Computed values

r2SCAN+rVV10 predicts that the reaction O-H* + V(NMe2)4 → O-V(NMe2)3* + HNMe2 (first ligand exchange) on low-cristobalite SiO2(101) with 4.9 single silanol groups per square nanometre (1.63 nm² cell) (remark: this method missed its lab check on barriers; a lower path may exist) has an activation barrier (from the adsorbed state) of 0.10 eV, a transition-state energy (relative to the separated reactants) of -0.88 eV, a reverse barrier (from the adsorbed products) of 0.42 eV and an overall barrier (largest rise from any state to a later one, desorption included) of 0.30 eV.
rev-vdW-DF2//r2SCAN+rVV10 predicts that the etch step (*Ge)GeBr3 → *GeBr + GeBr2(g) (GeBr2 leaving; once the site has reacted with 2 HBr) on Ge(100)(2×1) with two H atoms per dimer (one on each Ge) (1.28 nm² cell) (remark: r2SCAN+rVV10 missed its lab check on barriers; the products lie above the transition state; the saddle covers only part of the step) has an activation barrier of 0.43 eV and an overall barrier (largest rise from any state to a later one, desorption included) of 0.88 eV.
RPBE//r2SCAN+rVV10 predicts that the reaction Si-H* + SiH2(NHtBu)2 → Si-NHtBu* + SiH3(NHtBu) (ligand's swap with surface hydrogen) on Si(100)-(2×1) with a monolayer of hydrogen (one H on every dimerized Si) (1.18 nm² cell) (remark: not checked against measurements) has an activation barrier (from the adsorbed state) of 2.05 eV, a transition-state energy (relative to the separated reactants) of 2.43 eV, a reverse barrier (from the adsorbed products) of 1.70 eV and an overall barrier (largest rise from any state to a later one, desorption included) of 2.43 eV.
HSE06-D3(BJ)//r2SCAN+rVV10 with a CCSD(T) cluster correction predicts that the reaction N-H* + N-Sn(NMe2)3* → (N)2Sn(NMe2)2* + HNMe2 (later ligand exchange; following N-H* + Sn(NMe2)4 → N-Sn(NMe2)3* + HNMe2; the grafted Sn is bonded to one NH of the surface) on (0001) face of β-Si3N4 bearing 6.0 NH2 and 6.0 NH per 100 Å² (1.50 nm² cell) (remark: r2SCAN+rVV10 missed its lab check on barriers; may be largely strain) has an activation barrier of 1.43 eV and a reverse barrier (from the adsorbed products) of 1.16 eV.